{"compound": "trigonal Ag2AuIn", "space_group": "P3m1", "system": "(11-20) surface plane, d_slab = 6.0 Å", "method": "PBEsol", "surface energy [J/m2]": 0.8}
{"compound": "hexagonal Mg3Ir2PdIn3", "space_group": "P-62m", "system": "(10-10) surface plane, d_slab = 19.9 Å", "method": "r2SCAN+SOC", "surface energy [J/m2]": 1.3}
{"compound": "rhombohedral CaScSe2", "space_group": "R-3m", "system": "(11-20) surface plane, d_slab = 3.9 Å", "method": "LDA", "remark": "doubtful: it includes the strain energy of another functional's geometry", "surface energy [J/m2]": 0.9}
{"compound": "trigonal Ta2C", "space_group": "P-31m", "system": "(10-11) surface plane, d_slab = 10.1 Å", "method": "vdW-DF3-opt1", "remark": "doubtful: it includes the strain energy of another functional's geometry", "surface energy [J/m2]": 3.3}
{"compound": "tetragonal Ti2NbSb", "space_group": "P4/mmm", "system": "(110) surface plane, d_slab = 4.9 Å", "method": "r²SCAN", "surface energy [J/m2]": 1.4}
{"compound": "TaGe2", "space_group": "P6222", "system": "(11-20) surface, 9.1 Å film", "method": "LDA", "remark": "doubtful: it includes the strain energy of another functional's geometry", "surface energy [J/m2]": 1.8}
{"compound": "trigonal K2Pb2AsSb", "space_group": "P3m1", "system": "(11-20) surface plane, d_slab = 8.8 Å", "method": "LDA", "remark": "doubtful: it includes the strain energy of another functional's geometry", "surface energy [J/m2]": 0.4}
{"compound": "tetragonal Mg2Y3In", "space_group": "P4/mmm", "system": "(110) surface plane, d_slab = 10.6 Å", "method": "AM05", "remark": "doubtful: it includes the strain energy of another functional's geometry", "surface energy [J/m2]": 1.1}
{"compound": "hexagonal Sc2Ni3Si", "space_group": "P63/mmc", "system": "(10-10) surface plane, d_slab = 4.3 Å", "method": "r²SCAN", "surface energy [J/m2]": 1.9}
{"compound": "Mg2HfO4", "space_group": "C2/m", "system": "(100) surface, 10.6 Å film", "method": "HSE06", "surface energy [J/m2]": 0.7}
{"compound": "monoclinic CrAs2", "space_group": "C2/m", "system": "(110) surface plane, d_slab = 8.8 Å", "method": "SevenNet-0 (machine-learned potential)", "surface energy [J/m2]": 0.7}
{"compound": "triclinic V2Mo13", "space_group": "P-1", "system": "(010) surface plane, d_slab = 12.7 Å", "method": "r²SCAN", "surface energy [J/m2]": 3.2}
{"compound": "hexagonal NbCu2", "space_group": "P6/mmm", "system": "(11-20) surface plane, d_slab = 6.4 Å", "method": "HSE12s+SOC", "remark": "doubtful: it includes the strain energy of another functional's geometry", "surface energy [J/m2]": 2.1}
{"compound": "monoclinic VAu", "space_group": "P21/m", "system": "(100) surface plane, d_slab = 10.9 Å", "method": "PBEsol", "surface energy [J/m2]": 1.6}
{"compound": "B-Ta2O5", "space_group": "C2/c", "system": "(001) surface, 8.1 Å film", "method": "HSE06", "surface energy [J/m2]": 1.6}
{"compound": "tetragonal Cs2PdI2Cl4", "space_group": "I4/mmm", "system": "(100) surface plane, d_slab = 4.0 Å", "method": "PBEsol", "surface energy [J/m2]": 0.1}
{"compound": "tetragonal BaIrGe", "space_group": "P4/nmm", "system": "(100) surface plane, d_slab = 6.3 Å", "method": "r²SCAN", "surface energy [J/m2]": 0.8}
{"compound": "rhombohedral RhNiSi4", "space_group": "R-3m", "system": "(11-20) surface plane, d_slab = 7.8 Å", "method": "r²SCAN", "surface energy [J/m2]": 1.4}
{"compound": "Ca2BiF", "space_group": "P4/nmm", "system": "(100) surface, 11.6 Å film", "method": "HSEsol+SOC", "remark": "doubtful: it includes the strain energy of another functional's geometry", "surface energy [J/m2]": 0.6}
{"compound": "CaAgCuSi2", "space_group": "I-4m2", "system": "(100) surface, 4.1 Å film", "method": "r²SCAN", "surface energy [J/m2]": 1.1}
{"compound": "monoclinic BaAuBiSe3", "space_group": "P21/m", "system": "(010) surface plane, d_slab = 8.5 Å", "method": "HSE06", "remark": "doubtful: it includes the strain energy of another functional's geometry", "surface energy [J/m2]": 0.2}
{"compound": "hexagonal Ru4Pt", "space_group": "P63/mmc", "system": "(10-10) surface plane, d_slab = 4.7 Å", "method": "PBEsol", "surface energy [J/m2]": 2.8}
{"compound": "tetragonal Sc2TiAs3", "space_group": "I4/mmm", "system": "(110) surface plane, d_slab = 5.3 Å", "method": "SevenNet-0 (machine-learned potential)", "surface energy [J/m2]": 0.5}
{"compound": "hexagonal V2SiN2S2", "space_group": "P-6m2", "system": "(11-20) surface plane, d_slab = 7.5 Å", "method": "PBEsol", "surface energy [J/m2]": 1.8}
{"compound": "monoclinic Nb10Mo", "space_group": "C2/m", "system": "(001) surface plane, d_slab = 6.2 Å", "method": "r²SCAN", "surface energy [J/m2]": 2.6}
{"compound": "orthorhombic KNa2P", "space_group": "Pmmn", "system": "(010) surface plane, d_slab = 9.6 Å", "method": "r²SCAN", "surface energy [J/m2]": 0.3}
{"compound": "CdZn3S4", "space_group": "Pmn21", "system": "(010) surface, 13.4 Å film", "method": "Stillinger-Weber (force field)", "surface energy [J/m2]": 0.9}
{"compound": "tetragonal PtCu3", "space_group": "I4/mmm", "system": "(100) surface plane, d_slab = 3.7 Å", "method": "MEAM (force field)", "surface energy [J/m2]": 1.6}
{"compound": "orthorhombic Li2TlCl3", "space_group": "Immm", "system": "(010) surface plane, d_slab = 5.1 Å", "method": "HSE06", "surface energy [J/m2]": 0.1}
{"compound": "trigonal Fe2Al", "space_group": "P-3m1", "system": "(0001) surface plane, d_slab = 7.6 Å", "method": "LDA", "surface energy [J/m2]": 3.2}
{"compound": "hexagonal YbNiAl", "space_group": "P-62m", "system": "(10-10) surface plane, d_slab = 17.1 Å", "method": "BEEF-vdW", "remark": "doubtful: it includes the strain energy of another functional's geometry", "surface energy [J/m2]": 1.1}
{"compound": "orthorhombic RbSnCl3", "space_group": "Amm2", "system": "(010) surface plane, d_slab = 11.4 Å", "method": "HSE06", "remark": "doubtful: it includes the strain energy of another functional's geometry", "surface energy [J/m2]": 0.0}